Computed values

HfRuAl2 (space group F-43m)
functional: PET-MAD-S 1.6 (machine-learned potential)
volume: 16 Å^3/atom

ordered Ga0.25Al0.75N (space group R-3m)
functional: DFT-PBEsol
volume: 9 Å^3/atom